Simulation summary

PET-MAD-S 1.6 (machine-learned potential) gives FrRbK<sub>2</sub>OI<sub>2</sub> (I4mm, tetragonal) a Hill-averaged shear modulus G<sub>H</sub> of 6.44 GPa, a Young's modulus (Voigt–Reuss–Hill average) of 16.21 GPa, a C<sub>11</sub> of 22.63 GPa, a C<sub>12</sub> of 10.87 GPa, a C<sub>13</sub> of 4.98 GPa and a C<sub>33</sub> of 16.79 GPa.
DFT-PBEsol gives ZnY2GeO6 (R-3) a Hill-averaged shear modulus G<sub>H</sub> of 47.99 GPa, a Young's modulus (Voigt–Reuss–Hill average) of 129.4 GPa, a C<sub>11</sub> of 272.3 GPa, a C<sub>12</sub> of 154.3 GPa and a C<sub>13</sub> of 65.87 GPa.
PET-OMAD-S (machine-learned potential) gives PtRuCuAl<sub>3</sub> (Pmm2, orthorhombic) a Hill-averaged shear modulus G<sub>H</sub> of 36.36 GPa, a Young's modulus (Voigt–Reuss–Hill average) of 100.4 GPa, a Poisson's ratio from the Hill-averaged bulk and shear moduli of 0.381, a speed of sound (longitudinal, polycrystalline) of 4.966 km/s, a shear sound speed (polycrystalline) of 2.181 km/s and a θ<sub>D</sub> from the mean sound velocity of 291.2 K.
SevenNet-0 (machine-learned potential) gives BaPdPO<sub>6</sub> (P312, trigonal) a Hill-averaged shear modulus G<sub>H</sub> of 35.62 GPa, a Young's modulus (Voigt–Reuss–Hill average) of 95.04 GPa, a C<sub>11</sub> of 181.4 GPa, a C<sub>12</sub> of 110.4 GPa, a C<sub>13</sub> of 51.62 GPa and a C<sub>33</sub> of 116.7 GPa.
PET-MAD-S 1.6 (machine-learned potential) gives InGaAl4Sb6 (P3m1) a Hill-averaged shear modulus G<sub>H</sub> of 26.16 GPa, a Young's modulus (Voigt–Reuss–Hill average) of 66.74 GPa, a C<sub>11</sub> of 88.94 GPa, a C<sub>12</sub> of 34.45 GPa, a C<sub>13</sub> of 24.31 GPa and a C<sub>33</sub> of 102.3 GPa.
PET-OMAD-S (machine-learned potential) predicts that BaLaCd<sub>2</sub>Zn<sub>2</sub> (P-3m1, trigonal) has a Hill-averaged shear modulus G<sub>H</sub> of 17.67 GPa, a Young's modulus (Voigt–Reuss–Hill average) of 45.92 GPa, a C<sub>11</sub> of 82.51 GPa, a C<sub>12</sub> of 32.33 GPa, a C<sub>13</sub> of 19.63 GPa and a C<sub>33</sub> of 49.97 GPa.
PET-OMAD-S (machine-learned potential) predicts that CaRh<sub>3</sub>SiGe (P-6m2, hexagonal) has a Hill-averaged shear modulus G<sub>H</sub> of 79.68 GPa, a Young's modulus (Voigt–Reuss–Hill average) of 203.2 GPa, a C<sub>11</sub> of 229.6 GPa, a C<sub>12</sub> of 80.13 GPa, a C<sub>13</sub> of 113.0 GPa and a C<sub>33</sub> of 314.4 GPa.
SevenNet-l3i5 (machine-learned potential) gives PtAg<sub>3</sub>Zn<sub>4</sub> (P4/mmm, tetragonal) a Hill-averaged shear modulus G<sub>H</sub> of 8.28 GPa, a Young's modulus (Voigt–Reuss–Hill average) of 24.19 GPa, a C<sub>11</sub> of 106.3 GPa, a C<sub>12</sub> of 105.0 GPa, a C<sub>13</sub> of 98.67 GPa and a C<sub>33</sub> of 112.3 GPa.
PET-MAD-S 1.6 (machine-learned potential) predicts that ScInAuAl (Pmmm, orthorhombic) has a Hill-averaged shear modulus G<sub>H</sub> of 42.45 GPa, a Young's modulus (Voigt–Reuss–Hill average) of 109.1 GPa, a Poisson's ratio from the Hill-averaged bulk and shear moduli of 0.285, a speed of sound (longitudinal, polycrystalline) of 4.093 km/s, a shear sound speed (polycrystalline) of 2.246 km/s and a θ<sub>D</sub> from the mean sound velocity of 279.7 K.
SevenNet-0 (machine-learned potential) gives Ba2IrNiO6 (Fm-3m) a Hill-averaged shear modulus G<sub>H</sub> of 44.12 GPa, a Young's modulus (Voigt–Reuss–Hill average) of 117.1 GPa, a Poisson's ratio from the Hill-averaged bulk and shear moduli of 0.327, a speed of sound (longitudinal, polycrystalline) of 4.766 km/s, a shear sound speed (polycrystalline) of 2.418 km/s and a θ<sub>D</sub> from the mean sound velocity of 337.4 K.
SevenNet-0 (machine-learned potential) gives FeIrSi<sub>8</sub> (Cmmm, orthorhombic) a Hill-averaged shear modulus G<sub>H</sub> of 31.28 GPa, a Young's modulus (Voigt–Reuss–Hill average) of 86.68 GPa, a Poisson's ratio from the Hill-averaged bulk and shear moduli of 0.385, a speed of sound (longitudinal, polycrystalline) of 5.670 km/s, a shear sound speed (polycrystalline) of 2.449 km/s and a θ<sub>D</sub> from the mean sound velocity of 333.6 K.
PET-OMat-S (machine-learned potential) predicts that NaTlS (P3m1, trigonal) has a Hill-averaged shear modulus G<sub>H</sub> of 2.96 GPa, a Young's modulus (Voigt–Reuss–Hill average) of 7.95 GPa, a C<sub>11</sub> of 23.72 GPa, a C<sub>12</sub> of 6.69 GPa, a C<sub>13</sub> of 2.12 GPa and a C<sub>33</sub> of 12.37 GPa.
PET-OMAD-S (machine-learned potential) predicts that Ag<sub>4</sub>Pt<sub>2</sub>InAl (P-6m2, hexagonal) has a Hill-averaged shear modulus G<sub>H</sub> of 27.30 GPa, a Young's modulus (Voigt–Reuss–Hill average) of 76.25 GPa, a C<sub>11</sub> of 183.0 GPa, a C<sub>12</sub> of 131.7 GPa, a C<sub>13</sub> of 75.06 GPa and a C<sub>33</sub> of 184.5 GPa.
MACE-MPA-0 (machine-learned potential) predicts that W5Nb4 (C2/m) has a Hill-averaged shear modulus G<sub>H</sub> of 94.33 GPa, a Young's modulus (Voigt–Reuss–Hill average) of 254.2 GPa, a Poisson's ratio from the Hill-averaged bulk and shear moduli of 0.348, a speed of sound (longitudinal, polycrystalline) of 5.354 km/s, a shear sound speed (polycrystalline) of 2.587 km/s and a θ<sub>D</sub> from the mean sound velocity of 337.4 K.
PET-OMAD-S (machine-learned potential) predicts that Al5NP4 (I-4) has a Hill-averaged shear modulus G<sub>H</sub> of 49.60 GPa, a Young's modulus (Voigt–Reuss–Hill average) of 127.4 GPa, a C<sub>11</sub> of 150.9 GPa, a C<sub>12</sub> of 65.08 GPa, a C<sub>13</sub> of 77.51 GPa and a C<sub>33</sub> of 143.2 GPa.
PET-MAD-S 1.6 (machine-learned potential) gives CdHgZn6Se8 (P3m1) a Hill-averaged shear modulus G<sub>H</sub> of 23.94 GPa, a Young's modulus (Voigt–Reuss–Hill average) of 62.90 GPa, a C<sub>11</sub> of 88.04 GPa, a C<sub>12</sub> of 41.17 GPa, a C<sub>13</sub> of 34.33 GPa and a C<sub>33</sub> of 111.5 GPa.